At the G0W0 and the Wannier-Mott model, for the lowest exciton, which may be dark or indirect level, KAg2SbS4 (No. 121) (on the r2SCAN+rVV10 structure) (remark: estimated for the indirect exciton, with the direct one at 2.34 eV, and with the binding by the Wannier–Mott model) shows a theoretical optical band gap of 1.45 eV.
Measurements on TiO2 (P42/mnm) find a band gap of 3.0 eV (rutile, bulk). At the r²SCAN with independent particles and G0W0's gap, where absorption reaches 1 per μm level, rutile TiO2 (P42/mnm) (on the r2SCAN structure) shows a theoretical optical band gap of 3.71 eV.